Calculated properties

Compound, Case, Theory, Remark, "ΔEB(Zn 1s, initial state) with respect to the pristine-film Zn average [eV]", Initial-state ΔBE(Zn 1s) vs. the same atom without the defect [eV]
amorphous indium gallium zinc oxide with an atomic ratio of In:Ga:Zn = 1:1:2, "Zn atom (bonded to 4 O; 3.82 Å from the defect) at interstitial H (charge +1; as a hydroxyl; nearest metals Zn at 2.4 Å, Zn at 2.6 Å, Zn at 2.8 Å, Ga at 2.9 Å and In at 3.0 Å)", r2SCAN meta-GGA, "not checked against measurements; a learned potential made the glass; includes a lasting rearrangement of the glass; without the cell's charged background, about 0.2 eV higher per unit of positive charge; with the core hole its sign may differ", -0.04, 0.07
a-InZnO (In:Zn = 1:5), "Zn atom (bonded to 4 O; 3.31 Å from the defect) at an O vacancy holding one H (charge -1; as H on metal; the missing O was bonded to 1 In and 3 Zn; nearest metals Zn at 1.9 Å, Zn at 2.0 Å, Zn at 2.1 Å, In at 2.6 Å and Zn at 3.1 Å)", r2SCAN meta-GGA, "not checked against measurements; a learned potential made the glass; metals trap two of the electrons, and in HSE06 such forms are almost never as stable as charge +1; without the cell's charged background, about 0.2 eV higher per unit of positive charge; with the core hole its sign may differ", -0.10, 0.06
amorphous indium gallium zinc oxide with an atomic ratio of In:Ga:Zn = 2:1:3, "Zn atom (bonded to 4 O; to 5 O without the defect; 2.53 Å from the defect) at interstitial H (charge -1; as H on metal; nearest metals Zn at 1.7 Å, Zn at 1.7 Å, Zn at 2.5 Å, Zn at 2.7 Å and In at 3.0 Å)", r2SCAN meta-GGA, "not checked against measurements; a learned potential made the glass; usually not the lowest form at this charge; includes a lasting rearrangement of the glass; without the cell's charged background, about 0.2 eV higher per unit of positive charge; with the core hole its sign may differ", 0.34, 0.57
amorphous indium gallium zinc oxide with an atomic ratio of In:Ga:Zn = 3:2:1, "Zn atom (bonded to 4 O; 3.92 Å from the defect) at interstitial H (charge -1; as a hydroxyl; nearest metals Ga at 2.5 Å, In at 2.6 Å, Zn at 2.6 Å, Zn at 3.0 Å and In at 3.1 Å)", r2SCAN meta-GGA, "not checked against measurements; a learned potential made the glass; it may ionize in a larger cell; metals trap two of the electrons, and in HSE06 such forms are almost never as stable as charge +1; includes a lasting rearrangement of the glass; without the cell's charged background, about 0.2 eV higher per unit of positive charge; with the core hole its sign may differ", -0.09, 0.08
a-GaZnO (Ga:Zn = 1:2), "Zn atom (bonded to 4 O; 2.52 Å from the defect) at interstitial H (charge +1; as a hydroxyl; nearest metals Zn at 2.3 Å, Zn at 2.5 Å, Ga at 2.6 Å, Zn at 2.8 Å and Ga at 2.9 Å)", r2SCAN meta-GGA, "not checked against measurements; a learned potential made the glass; includes a lasting rearrangement of the glass; without the cell's charged background, about 0.2 eV higher per unit of positive charge; with the core hole its sign may differ", -0.21, -0.16
amorphous indium gallium zinc oxide with an atomic ratio of In:Ga:Zn = 2:1:2, "Zn atom (bonded to 4 O; 3.76 Å from the defect) at interstitial H (charge -1; as H on metal; nearest metals Zn at 1.6 Å, Ga at 1.8 Å, In at 2.8 Å, In at 3.1 Å and In at 3.3 Å)", r2SCAN meta-GGA, "not checked against measurements; a learned potential made the glass; usually not the lowest form at this charge; without the cell's charged background, about 0.2 eV higher per unit of positive charge; with the core hole its sign may differ", -0.19, -0.07
amorphous In-Zn oxide (In:Zn = 1:3), "Zn atom (bonded to 4 O; 3.03 Å from the defect) (the higher in shift of 2 such) at an O vacancy (charge 0; the missing O was bonded to 4 Zn; nearest metals Zn at 1.2 Å, Zn at 1.5 Å, Zn at 2.6 Å, Zn at 3.0 Å and Zn at 3.0 Å)", r2SCAN meta-GGA, not checked against measurements; a learned potential made the glass; it may ionize in a larger cell; includes a lasting rearrangement of the glass; with the core hole its sign may differ, 0.01, 0.32
amorphous Ga-Zn oxide (Ga:Zn = 1:1), "Zn atom (bonded to 4 O; 3.65 Å from the defect) at interstitial H (charge -1; as H on metal; nearest metals Zn at 1.6 Å, Zn at 1.8 Å, Ga at 2.9 Å, Zn at 3.2 Å and Zn at 3.3 Å)", r2SCAN meta-GGA, "not checked against measurements; a learned potential made the glass; usually not the lowest form at this charge; without the cell's charged background, about 0.2 eV higher per unit of positive charge; with the core hole its sign may differ", -0.12, 0.08